DFT results

Calculations on nitrogen at the oxygen position neighboring phosphorus at the silicon position (N_O–P_Si) in low quartz (silicon(IV) oxide) (charge +1, spin 1/2, about C1 symmetry, nucleus: O with 2 Si at 1.60 to 1.62 Å, 2.7 Å from the atom with the most spin) with hybrid DFT (HSE06) yield a ¹⁷O principal hyperfine coupling constant (smallest in magnitude) of 0.96 MHz, an oxygen-17 hyperfine interaction tensor eigenvalue with the middle absolute value of 1.35 MHz, a largest-magnitude principal value of the ¹⁷O hyperfine tensor of -6.69 MHz and a core-polarisation term of the isotropic ¹⁷O HFCC of 1.97 MHz.